Computed values

According to r²SCAN+rVV10, InSrPO4 (No. 62) has a ΔEf of -2.58 eV/atom. According to r²SCAN+D4, MoP2Se2 (No. 194) has a ΔEf of -0.44 eV/atom.